Computed values

- CaC2-type lanthanum dicarbide: DFT (PBEsol) density of states N(E) averaged over approximately EF ± 0.2 eV 0.330 states/eV per atom, mean Fermi speed 7.377 10⁵ m/s